{"formula": "SiBr2* dissociation to SiBr* + Br* over Si-terminated HfSi(210) (lattice constants b < c < a)", "xc": "rev-vdW-DF2", "Si–Br distance in the transition state, breaking bond [Å]": 3.16, "rigid-slab imaginary frequency at the first-order saddle point, given as a positive number [1/cm]": 72, "q_Bader(ads) at the TS [e]": -0.88, "ΔZPE‡ (forward) [eV]": -0.01}